4H-carborundum (P63mc, No. 186), carbon interstitial paired with vanadium on the silicon site, 4H polytype, charge +2, spin 1/2, on the quasi-cubic site of Si, about Cs symmetry, nucleus: Si with 4 C at 1.87 to 1.88 Å, 3.27 Å from the atom with the most spin, mean of 2 alike; PBEsol on HSE06 geometries (remark: the isotropic part lacks core polarization); Si-29 contact hyperfine constant: -15.4 MHz; silicon-29 dipolar hyperfine coupling constant (A∥ − A_iso)/2: -1.56 MHz
Si (elemental silicon), chlorine interstitial, charge 0, spin 1/2, about C2 symmetry, nucleus: Si with 4 Si at 2.35 to 2.36 Å, 4.46 Å from the atom with the most spin, mean of 2 alike; r2SCAN on HSE06 geometries (remark: the cell is far too small for this state; sensitive to the k-mesh; rough, as it's sensitive to the k-mesh; the isotropic part lacks core polarization); Si-29 contact hyperfine constant: -14.2 MHz; silicon-29 dipolar hyperfine coupling constant (A∥ − A_iso)/2: -0.39 MHz